Calculated properties

compound	space group	theory	elastic Debye temperature [K]
Mg₂Se₃Sn	P3̄m1, trigonal	PBE	297.7